Relaxed structures from a DFT study of Fe on Ga's site at the threading edge (a-type) dislocation in GaN (P63mc)

They can include metastable forms and reference structures, such as a clean host or a free molecule. Learned potentials proposed many of the starting structures, and made any amorphous part.

The defect in the dipole's cell (FeGa339N340, charge -1, net moment 4 μB), relaxed in r2SCAN:
680
Lattice="27.1075 0 -0.0001 1.6682 27.6389 -0.0003 0 0 10.3674" pbc="T T T"
Ga 19.47 0.188 0.003
Ga 22.824 0.214 0.002
Ga 16.104 0.296 0.002
Ga 26.219 0.362 0.002
Ga 2.523 0.541 0.001
Ga 12.703 0.492 0.001
Ga 5.928 0.688 0.001
Ga 9.301 0.672 0.001
Ga 17.832 2.939 0
Ga 21.146 2.903 -0.001
Ga 7.621 3.455 0
Ga 14.939 8.558 -0.001
Ga 13.764 17.243 -0.001
Ga 7.621 17.423 -0.001
Ga 10.713 17.38 0
Ga 15.448 19.971 0
Ga 12.345 20.106 0.001
Ga 9.198 20.174 0
Ga 24.706 22.495 0.04
Ga 17.527 22.58 0
Ga 28.102 22.701 -0.001
Ga 22.827 25.082 0.011
Ga 19.407 25.152 0.011
Ga 26.255 25.256 0.009
Ga 2.557 25.442 0.001
Ga 15.99 25.358 0.002
Ga 12.609 25.539 0
Ga 5.932 25.581 -0.001
Ga 9.27 25.618 0
Ga 21.226 19.233 0.101
Ga 20.981 22.358 0.067
N 18.027 8.434 1.947
N 21.159 8.381 1.946
N 24.297 8.423 1.946
N 14.934 8.574 1.947
N 27.405 8.558 1.945
N 3.324 8.781 1.937
N 11.919 8.788 1.939
N 6.143 9.182 1.889
N 9.103 9.182 1.89
N 19.632 11.182 1.937
N 22.698 11.17 1.935
N 16.596 11.322 1.94
N 25.747 11.288 1.936
N 1.637 11.515 1.936
N 13.606 11.54 1.939
N 4.57 11.815 1.923
N 10.675 11.823 1.924
N 7.624 11.938 1.919
N 21.167 13.925 1.922
N 24.191 14.004 1.923
N 18.16 14.058 1.93
N 15.187 14.299 1.938
N 27.168 14.252 1.932
N 3.034 14.507 1.933
N 12.211 14.528 1.936
N 6.081 14.652 1.932
N 9.166 14.658 1.934
N 22.662 16.684 1.901
N 19.701 16.76 1.912
N 25.604 16.975 1.923
N 16.764 17.054 1.934
N 1.478 17.225 1.934
N 13.769 17.261 1.94
N 4.528 17.375 1.938
N 7.623 17.43 1.941
N 10.718 17.391 1.941
N 21.242 19.535 1.904
N 23.981 19.675 1.879
N 18.435 19.799 1.927
N 26.932 19.931 1.931
N 15.426 19.983 1.941
N 2.902 20.077 1.941
N 12.336 20.11 1.946
N 6.041 20.161 1.945
N 9.197 20.173 1.947
N 19.468 0.169 1.97
N 22.819 0.19 1.968
N 16.1 0.277 1.969
N 26.222 0.336 1.965
N 2.525 0.51 1.965
N 12.702 0.466 1.968
N 5.929 0.668 1.971
N 9.301 0.652 1.972
N 17.831 2.922 1.964
N 21.144 2.887 1.962
N 24.471 2.938 1.962
N 14.485 3.047 1.965
N 0.738 3.074 1.963
N 11.082 3.246 1.97
N 4.156 3.263 1.969
N 7.622 3.446 1.983
N 19.523 5.627 1.957
N 22.781 5.627 1.956
N 16.26 5.705 1.96
N 26.06 5.706 1.958
N 2.279 5.864 1.963
N 12.955 5.86 1.964
N 5.695 6.136 1.974
N 9.55 6.133 1.975
N 20.882 22.356 1.987
N 24.789 22.473 1.963
N 17.489 22.568 1.962
N 28.136 22.684 1.955
N 4.333 22.827 1.954
N 14.159 22.758 1.957
N 7.61 22.891 1.956
N 10.878 22.868 1.957
N 19.389 25.146 1.978
N 22.812 25.054 1.979
N 26.267 25.24 1.968
N 15.981 25.337 1.966
N 2.566 25.417 1.961
N 12.606 25.519 1.964
N 5.934 25.559 1.962
N 9.269 25.599 1.964
Ga 22.671 18.502 2.548
Fe 22.849 21.334 2.51
Ga 19.482 2.016 2.593
Ga 22.814 2.035 2.592
Ga 16.135 2.119 2.594
Ga 26.184 2.168 2.593
Ga 2.481 2.347 2.596
Ga 12.747 2.308 2.596
Ga 5.914 2.525 2.599
Ga 9.323 2.512 2.599
Ga 21.151 4.726 2.592
Ga 17.874 4.763 2.592
Ga 24.436 4.776 2.591
Ga 0.651 4.907 2.592
Ga 14.572 4.886 2.592
Ga 4.044 5.099 2.597
Ga 11.194 5.086 2.597
Ga 7.624 5.311 2.636
Ga 16.433 7.543 2.593
Ga 19.577 7.466 2.592
Ga 22.741 7.466 2.591
Ga 25.897 7.543 2.592
Ga 1.902 7.686 2.593
Ga 13.336 7.686 2.594
Ga 4.918 7.898 2.594
Ga 10.327 7.897 2.594
Ga 21.163 10.215 2.589
Ga 18.075 10.27 2.591
Ga 24.257 10.258 2.589
Ga 15.032 10.417 2.592
Ga 27.315 10.398 2.589
Ga 3.206 10.622 2.587
Ga 12.041 10.632 2.588
Ga 6.123 10.973 2.587
Ga 9.124 10.974 2.588
Ga 19.632 13.008 2.585
Ga 22.701 12.995 2.583
Ga 25.745 13.122 2.583
Ga 16.607 13.16 2.587
Ga 1.622 13.359 2.585
Ga 13.628 13.387 2.588
Ga 4.591 13.629 2.589
Ga 10.656 13.637 2.59
Ga 7.624 13.739 2.59
Ga 21.168 15.736 2.575
Ga 24.209 15.826 2.571
Ga 18.155 15.887 2.579
Ga 15.204 16.147 2.586
Ga 27.162 16.097 2.58
Ga 3.038 16.338 2.587
Ga 12.21 16.358 2.59
Ga 6.086 16.473 2.59
Ga 9.161 16.478 2.591
Ga 19.768 18.587 2.559
Ga 25.504 18.829 2.566
Ga 16.874 18.903 2.585
Ga 1.394 19.064 2.584
Ga 13.847 19.098 2.589
Ga 4.487 19.206 2.588
Ga 10.751 19.222 2.59
Ga 7.62 19.259 2.589
Ga 19.14 21.559 2.579
Ga 26.483 21.735 2.568
Ga 15.771 21.796 2.582
Ga 2.708 21.901 2.582
Ga 12.489 21.939 2.586
Ga 5.983 21.992 2.586
Ga 9.236 22.005 2.588
Ga 21.079 24.174 2.594
Ga 24.586 24.262 2.584
Ga 17.642 24.395 2.588
Ga 28.006 24.505 2.584
Ga 14.254 24.591 2.589
Ga 4.276 24.658 2.588
Ga 7.607 24.727 2.589
Ga 10.919 24.705 2.59
Ga 22.814 26.916 2.591
Ga 19.433 26.987 2.595
Ga 26.217 27.065 2.593
Ga 2.52 27.246 2.592
Ga 16.034 27.175 2.593
Ga 5.92 27.401 2.592
Ga 9.279 27.446 2.593
Ga 12.637 27.363 2.593
Ga 7.622 8.454 2.718
N 21.152 4.743 4.55
N 24.436 4.797 4.549
N 16.44 7.538 4.539
N 19.579 7.466 4.539
N 22.739 7.468 4.539
N 25.89 7.542 4.537
N 1.884 7.677 4.532
N 13.355 7.672 4.534
N 4.884 7.873 4.523
N 10.362 7.869 4.524
N 7.623 8.159 4.511
N 21.162 10.205 4.531
N 24.262 10.246 4.53
N 18.069 10.255 4.533
N 15.023 10.395 4.533
N 27.323 10.38 4.53
N 3.215 10.603 4.528
N 12.031 10.609 4.53
N 6.139 10.93 4.506
N 9.109 10.93 4.506
N 19.622 12.986 4.522
N 22.706 12.975 4.52
N 16.586 13.132 4.527
N 25.762 13.099 4.522
N 1.637 13.339 4.527
N 13.61 13.361 4.531
N 4.607 13.604 4.522
N 10.641 13.612 4.524
N 7.624 13.717 4.519
N 21.161 15.701 4.503
N 18.126 15.845 4.513
N 24.225 15.794 4.502
N 15.189 16.119 4.53
N 27.164 16.082 4.523
N 3.048 16.319 4.528
N 12.197 16.338 4.532
N 6.09 16.458 4.529
N 9.156 16.463 4.53
N 22.656 18.43 4.463
N 19.706 18.501 4.473
N 25.469 18.824 4.513
N 16.868 18.872 4.527
N 1.384 19.049 4.531
N 13.845 19.082 4.537
N 4.485 19.199 4.536
N 10.75 19.213 4.539
N 7.619 19.254 4.538
N 2.703 21.912 4.547
N 12.494 21.946 4.549
N 5.982 22.002 4.547
N 9.238 22.013 4.548
N 19.48 2.043 4.558
N 16.134 2.142 4.558
N 22.818 2.067 4.556
N 26.187 2.203 4.555
N 12.745 2.337 4.561
N 2.484 2.382 4.559
N 9.321 2.535 4.569
N 5.917 2.551 4.569
N 17.876 4.779 4.551
N 0.647 4.931 4.551
N 14.577 4.902 4.553
N 4.04 5.126 4.561
N 11.199 5.109 4.562
N 7.624 5.323 4.595
N 19.154 21.536 4.567
N 23.012 21.486 4.632
N 26.479 21.746 4.552
N 15.782 21.8 4.554
N 21.114 24.199 4.577
N 17.648 24.421 4.559
N 24.586 24.355 4.558
N 28.011 24.543 4.551
N 14.254 24.615 4.555
N 4.28 24.684 4.552
N 7.609 24.748 4.553
N 10.92 24.725 4.554
N 19.437 27.004 4.566
N 22.816 26.963 4.562
N 26.222 27.108 4.559
N 16.031 27.204 4.56
N 2.525 27.285 4.556
N 5.925 27.43 4.559
N 12.633 27.39 4.56
N 9.279 27.47 4.56
Ga 19.47 0.189 5.185
Ga 22.825 0.217 5.184
Ga 16.106 0.292 5.186
Ga 26.22 0.363 5.184
Ga 2.523 0.541 5.184
Ga 12.704 0.491 5.185
Ga 5.928 0.688 5.184
Ga 9.302 0.671 5.185
Ga 17.832 2.939 5.183
Ga 21.146 2.903 5.183
Ga 24.473 2.961 5.182
Ga 0.736 3.102 5.182
Ga 14.488 3.067 5.183
Ga 4.155 3.295 5.182
Ga 11.083 3.274 5.182
Ga 7.622 3.455 5.184
Ga 19.526 5.634 5.181
Ga 22.781 5.637 5.18
Ga 16.266 5.711 5.179
Ga 26.056 5.718 5.178
Ga 2.271 5.876 5.174
Ga 12.964 5.867 5.175
Ga 5.695 6.162 5.171
Ga 9.548 6.156 5.171
Ga 18.029 8.425 5.182
Ga 21.16 8.377 5.181
Ga 24.296 8.418 5.18
Ga 27.401 8.548 5.181
Ga 14.939 8.558 5.183
Ga 3.315 8.762 5.18
Ga 11.928 8.764 5.181
Ga 6.173 9.126 5.16
Ga 9.072 9.125 5.16
Ga 19.628 11.169 5.18
Ga 22.702 11.159 5.179
Ga 16.586 11.302 5.181
Ga 25.756 11.276 5.179
Ga 1.644 11.499 5.177
Ga 13.597 11.517 5.18
Ga 4.588 11.79 5.175
Ga 10.656 11.795 5.176
Ga 7.623 11.915 5.174
Ga 21.167 13.906 5.175
Ga 18.144 14.03 5.178
Ga 24.204 13.991 5.174
Ga 27.176 14.245 5.174
Ga 15.172 14.276 5.178
Ga 3.047 14.491 5.178
Ga 12.195 14.507 5.181
Ga 6.086 14.639 5.18
Ga 9.158 14.644 5.181
Ga 19.682 16.705 5.17
Ga 22.676 16.655 5.163
Ga 16.757 17.033 5.177
Ga 25.589 16.991 5.163
Ga 1.473 17.215 5.177
Ga 13.763 17.243 5.183
Ga 4.526 17.367 5.182
Ga 7.62 17.423 5.183
Ga 10.712 17.38 5.184
Ga 23.868 19.736 5.161
Ga 18.465 19.772 5.176
Ga 26.877 19.929 5.171
Ga 15.447 19.971 5.182
Ga 2.877 20.077 5.18
Ga 12.344 20.107 5.184
Ga 6.032 20.164 5.183
Ga 9.197 20.174 5.184
Ga 21.17 22.323 5.237
Ga 24.671 22.505 5.175
Ga 17.548 22.574 5.185
Ga 28.094 22.703 5.177
Ga 4.317 22.843 5.18
Ga 14.178 22.771 5.182
Ga 7.607 22.905 5.182
Ga 10.883 22.881 5.183
Ga 19.421 25.133 5.189
Ga 22.831 25.095 5.185
Ga 26.256 25.259 5.182
Ga 2.557 25.442 5.182
Ga 15.994 25.354 5.185
Ga 12.61 25.538 5.184
Ga 5.931 25.581 5.183
Ga 9.27 25.618 5.184
Ga 21.205 19.222 5.292
N 26.221 0.333 7.148
N 2.524 0.509 7.149
N 17.831 2.921 7.147
N 21.145 2.886 7.146
N 24.472 2.939 7.146
N 14.487 3.044 7.149
N 0.738 3.073 7.147
N 19.523 5.626 7.141
N 22.781 5.627 7.14
N 16.26 5.704 7.143
N 26.06 5.706 7.142
N 2.279 5.864 7.146
N 12.956 5.859 7.148
N 18.027 8.432 7.131
N 21.159 8.38 7.13
N 24.297 8.423 7.129
N 14.934 8.573 7.131
N 27.405 8.559 7.128
N 3.324 8.782 7.121
N 11.919 8.787 7.122
N 6.142 9.182 7.073
N 9.103 9.182 7.074
N 19.631 11.18 7.121
N 22.698 11.169 7.119
N 16.594 11.319 7.123
N 25.747 11.29 7.119
N 1.635 11.518 7.12
N 13.606 11.539 7.123
N 4.569 11.816 7.106
N 10.675 11.823 7.108
N 7.623 11.939 7.103
N 21.167 13.921 7.105
N 18.156 14.049 7.113
N 24.19 14.006 7.106
N 15.186 14.298 7.122
N 27.163 14.26 7.116
N 3.032 14.51 7.116
N 12.21 14.528 7.12
N 6.08 14.653 7.116
N 9.165 14.658 7.117
N 19.692 16.738 7.093
N 22.662 16.681 7.081
N 25.588 16.993 7.103
N 16.763 17.052 7.119
N 1.471 17.229 7.117
N 13.768 17.261 7.124
N 4.524 17.376 7.122
N 7.621 17.43 7.124
N 10.717 17.391 7.125
N 21.202 19.486 7.092
N 23.931 19.727 7.099
N 18.433 19.79 7.11
N 26.912 19.935 7.109
N 15.427 19.982 7.123
N 2.893 20.078 7.124
N 12.336 20.11 7.129
N 6.038 20.161 7.129
N 9.196 20.173 7.131
N 17.532 22.557 7.149
N 28.117 22.686 7.137
N 4.327 22.826 7.138
N 14.17 22.756 7.142
N 7.609 22.891 7.139
N 10.88 22.868 7.141
N 26.263 25.233 7.149
N 2.563 25.415 7.145
N 12.609 25.517 7.148
N 5.934 25.558 7.146
N 9.27 25.598 7.148
N 19.469 0.169 7.153
N 22.822 0.193 7.151
N 16.106 0.269 7.153
N 12.705 0.462 7.152
N 5.929 0.667 7.155
N 9.302 0.651 7.155
N 11.083 3.244 7.154
N 4.156 3.263 7.153
N 7.622 3.446 7.167
N 5.695 6.136 7.158
N 9.551 6.132 7.159
N 21.078 22.322 7.194
N 24.725 22.487 7.151
N 19.412 25.123 7.16
N 22.826 25.071 7.16
N 15.99 25.329 7.15
Ga 22.635 18.486 7.732
Ga 19.74 18.553 7.748
Ga 19.197 21.525 7.742
Ga 19.481 2.016 7.777
Ga 22.815 2.037 7.777
Ga 16.137 2.115 7.777
Ga 26.184 2.167 7.777
Ga 2.481 2.346 7.779
Ga 12.748 2.306 7.779
Ga 5.914 2.525 7.782
Ga 9.323 2.511 7.782
Ga 21.151 4.726 7.775
Ga 17.874 4.762 7.776
Ga 24.437 4.777 7.775
Ga 0.651 4.907 7.776
Ga 14.572 4.884 7.776
Ga 4.044 5.098 7.781
Ga 11.195 5.085 7.781
Ga 7.624 5.311 7.819
Ga 16.433 7.543 7.777
Ga 19.577 7.466 7.776
Ga 22.741 7.466 7.775
Ga 25.897 7.543 7.775
Ga 1.902 7.687 7.777
Ga 13.336 7.685 7.778
Ga 4.918 7.898 7.777
Ga 10.326 7.897 7.778
Ga 21.163 10.214 7.773
Ga 18.075 10.269 7.775
Ga 24.257 10.258 7.773
Ga 15.031 10.415 7.776
Ga 27.315 10.399 7.773
Ga 3.205 10.623 7.771
Ga 12.04 10.631 7.772
Ga 6.122 10.974 7.771
Ga 9.123 10.974 7.772
Ga 19.631 13.005 7.769
Ga 22.701 12.993 7.766
Ga 25.745 13.123 7.767
Ga 16.604 13.156 7.771
Ga 1.619 13.364 7.768
Ga 13.627 13.386 7.771
Ga 4.59 13.63 7.772
Ga 10.656 13.637 7.774
Ga 7.623 13.739 7.773
Ga 21.167 15.73 7.758
Ga 24.207 15.825 7.757
Ga 18.147 15.874 7.764
Ga 15.202 16.146 7.77
Ga 27.152 16.107 7.762
Ga 3.034 16.34 7.771
Ga 12.209 16.359 7.774
Ga 6.083 16.474 7.773
Ga 9.16 16.479 7.775
Ga 25.489 18.838 7.752
Ga 16.869 18.902 7.769
Ga 1.384 19.067 7.767
Ga 13.847 19.099 7.773
Ga 4.482 19.207 7.771
Ga 10.751 19.222 7.774
Ga 7.618 19.26 7.773
Ga 23.085 21.424 7.769
Ga 26.489 21.731 7.76
Ga 15.788 21.793 7.761
Ga 2.703 21.901 7.766
Ga 12.494 21.938 7.769
Ga 5.98 21.992 7.77
Ga 9.236 22.005 7.771
Ga 21.111 24.178 7.776
Ga 24.588 24.305 7.78
Ga 17.655 24.386 7.771
Ga 28.007 24.507 7.773
Ga 14.259 24.589 7.772
Ga 4.275 24.657 7.772
Ga 7.607 24.727 7.773
Ga 10.921 24.704 7.773
Ga 22.816 26.927 7.778
Ga 19.44 26.977 7.775
Ga 26.217 27.066 7.777
Ga 2.52 27.246 7.776
Ga 16.037 27.17 7.776
Ga 5.92 27.4 7.776
Ga 9.279 27.445 7.777
Ga 12.638 27.362 7.776
Ga 7.622 8.454 7.902
N 22.664 18.421 9.64
N 19.48 2.042 9.741
N 16.134 2.144 9.741
N 22.817 2.065 9.74
N 26.187 2.202 9.739
N 12.745 2.338 9.744
N 2.484 2.382 9.743
N 21.152 4.743 9.733
N 17.876 4.779 9.734
N 24.436 4.796 9.733
N 0.647 4.93 9.734
N 14.577 4.903 9.736
N 4.04 5.125 9.744
N 11.199 5.109 9.745
N 16.44 7.538 9.722
N 19.579 7.466 9.723
N 22.739 7.468 9.722
N 25.89 7.541 9.72
N 1.884 7.676 9.716
N 13.355 7.673 9.718
N 4.884 7.872 9.707
N 10.362 7.869 9.708
N 7.623 8.159 9.694
N 21.162 10.205 9.715
N 24.262 10.245 9.714
N 18.069 10.255 9.716
N 15.023 10.395 9.717
N 27.324 10.379 9.714
N 3.216 10.601 9.711
N 12.031 10.609 9.713
N 6.139 10.93 9.689
N 9.11 10.93 9.69
N 19.622 12.986 9.706
N 22.706 12.975 9.703
N 16.587 13.132 9.711
N 25.763 13.097 9.705
N 1.639 13.336 9.71
N 13.61 13.361 9.715
N 4.608 13.604 9.705
N 10.641 13.612 9.707
N 7.625 13.717 9.703
N 21.163 15.701 9.686
N 18.13 15.847 9.698
N 24.228 15.791 9.687
N 15.19 16.121 9.714
N 27.171 16.075 9.703
N 3.051 16.317 9.711
N 12.198 16.338 9.715
N 6.091 16.458 9.713
N 9.157 16.463 9.714
N 19.715 18.505 9.668
N 25.501 18.8 9.683
N 16.872 18.876 9.712
N 1.393 19.046 9.713
N 13.847 19.082 9.721
N 4.488 19.198 9.719
N 10.751 19.213 9.722
N 7.621 19.254 9.721
N 23.076 21.444 9.748
N 19.156 21.545 9.729
N 26.497 21.737 9.725
N 15.781 21.8 9.732
N 2.708 21.911 9.729
N 12.494 21.945 9.732
N 5.984 22.002 9.73
N 9.238 22.013 9.731
N 24.584 24.345 9.746
N 17.645 24.424 9.742
N 28.011 24.541 9.737
N 14.253 24.615 9.738
N 4.28 24.685 9.736
N 7.61 24.748 9.736
N 10.92 24.725 9.737
N 19.434 27.011 9.745
N 22.814 26.956 9.749
N 26.221 27.105 9.741
N 16.03 27.206 9.743
N 2.525 27.284 9.74
N 5.925 27.431 9.742
N 12.633 27.391 9.744
N 9.279 27.47 9.743
N 9.32 2.535 9.753
N 5.917 2.551 9.753
N 7.624 5.323 9.778
N 21.098 24.208 9.756
Ga 6.174 9.126 10.343
Ga 9.072 9.125 10.344
Ga 24.472 2.96 10.366
Ga 0.736 3.101 10.366
Ga 14.487 3.068 10.366
Ga 4.155 3.295 10.366
Ga 11.083 3.275 10.366
Ga 19.526 5.634 10.364
Ga 22.781 5.636 10.364
Ga 16.266 5.711 10.363
Ga 26.055 5.717 10.362
Ga 2.27 5.876 10.358
Ga 12.963 5.867 10.358
Ga 5.695 6.162 10.355
Ga 9.548 6.157 10.355
Ga 18.029 8.425 10.366
Ga 21.16 8.377 10.365
Ga 24.296 8.418 10.364
Ga 27.401 8.547 10.365
Ga 3.315 8.761 10.364
Ga 11.928 8.765 10.365
Ga 19.628 11.169 10.364
Ga 22.703 11.159 10.363
Ga 16.587 11.303 10.365
Ga 25.757 11.275 10.363
Ga 1.645 11.497 10.361
Ga 13.597 11.517 10.363
Ga 4.589 11.789 10.359
Ga 10.656 11.795 10.36
Ga 7.623 11.915 10.358
Ga 21.168 13.906 10.359
Ga 18.145 14.032 10.363
Ga 24.205 13.988 10.358
Ga 27.179 14.24 10.357
Ga 15.173 14.277 10.362
Ga 3.048 14.49 10.362
Ga 12.195 14.507 10.365
Ga 6.086 14.639 10.363
Ga 9.159 14.644 10.364
Ga 19.687 16.707 10.358
Ga 22.678 16.651 10.353
Ga 16.759 17.034 10.361
Ga 25.599 16.978 10.353
Ga 1.477 17.212 10.361
Ga 4.528 17.366 10.365
Ga 23.913 19.69 10.353
Ga 18.47 19.771 10.366
Ga 26.889 19.922 10.363
Ga 2.883 20.076 10.365
Ga 6.034 20.164 10.366
Ga 4.32 22.843 10.365
Ga 14.176 22.772 10.365
Ga 7.608 22.905 10.366
Ga 10.883 22.881 10.366
